crystal & symmetry & system & method & onset of strong absorption (10 per μm) [eV] & reflectance at 589 nm [%] & refractive index at 589 nm & extinction coefficient at 589 nm & refractive index at 193 nm & extinction coefficient at 193 nm \\
\hline
In2CS & I-42d & - & HSE06 & 3.104 & 21.29 & 2.704 & 0.143 & 2.218 & 2.163 \\
Sc$_{2}$Ba$_{2}$O$_{5}$ & Pbam & under 8 GPa pressure & r2SCAN & 4.815 & 13.00 & 2.128 & 0.000 & 2.633 & 1.061 \\
Sc2VAsO8 & I-4 & - & HSE06 & 4.382 & 14.19 & 2.209 & 0.000 & 2.497 & 0.698 \\
InAlBaPo$_{4}$ & P4$_{2}$22 & - & PBEsol & 1.523 & 39.69 & 3.555 & 1.682 & 0.979 & 2.077 \\